Calculated properties

cyclo-C(CH$_{3}$)CH(O)CHCCH adsorbed on Ir(100); optB88-vdW//rev-vdW-DF2 (remark: the same calculation in rev-vdW-DF2 missed its lab check); ΔE$_{f}$ (vs. CH$_{4}$(g), H$_{2}$O(g), H$_{2}$(g)): 5.37 eV
atomic N adsorbed on Ru(0001) precovered with 1.3 dmpd per nm², 1.59 nm² cell, dmpd: 2,4-dimethylpentadienyl; RPBE//rev-vdW-DF2 (remark: the same calculation in rev-vdW-DF2 missed its lab check on clean surfaces); E$_{f}$ (vs. NH$_{3}$(g), H$_{2}$(g)): 0.04 eV
N(CH3)2 adsorbed on Al/Rh-terminated RhAl(110) precovered with 4.0 Cl per nm², 1.01 nm² cell; RPBE//rev-vdW-DF2 (remark: the same calculation in rev-vdW-DF2 missed its lab check on clean surfaces; the layer rearranges into a higher form than its reference, and a lower one may exist); ΔE$_{f}$ (vs. CH$_{4}$(g), NH$_{3}$(g), H$_{2}$(g)): 2.70 eV; E$_{ads}$ − E$_{ads}$(clean surface), positive if weaker: 0.14 eV